Formula; Symmetry; Case; Functional; Result
TiAuAl; -; (11-20) film, about 9 Å thick, with In for the outermost Al; HSE06; computed energy gap 0.00 eV
tetragonal Cs2MoOCl5; I4mm; -; r2SCAN+D3(BJ); "mh* (harmonic average over directions) 3.243 m0; highest spin magnetic moment among all atomic sites 0.467 μB"
tetragonal Ni5Cu; P4/mmm; (110) facet, 3.5 Å thick; HSE12s; computed energy gap 0.00 eV
Hf4ZnN2S; P-6m2; C substituting for N, 1 in 8; MACE-MPA-0 (machine-learned potential); substitutional energy 1.08 eV